Simulation summary

| compound | space group | system | theory | E_strain [meV per atom] | ⟨σ∥⟩ (tension positive) [GPa] |
|---|---|---|---|---|---|
| Pb3SnSe3Te | Amm2 | -3% biaxial strain in the (001) plane, other dimensions held | GFN1-xTB (tight binding) | 33.66 | -7.170 |